formula; system; functional; remark; smallest-magnitude principal value of the ⁶⁹Ga hyperfine tensor [MHz]; middle principal value of A(⁶⁹Ga) by magnitude [MHz]; gallium-69 hyperfine parameter along the principal axis of strongest coupling [MHz]
wurtzite gallium nitride; Na_Ga, charge +1, spin 3/2, about C3v symmetry, nucleus: Ga with 4 N at 1.93 to 1.94 Å, 1.94 Å from the atom with the most spin, mean of 6 alike; HSE06; the isotropic part lacks core polarization; -32.8; -33.9; -34.0